Simulation summary

| compound | symmetry | method | calculated VBM–CBM gap [eV] |
|---|---|---|---|
| barium calcium phosphide BaCaP$_2$ | P-6m2, hexagonal | evGW@r2SCAN | 1.4 |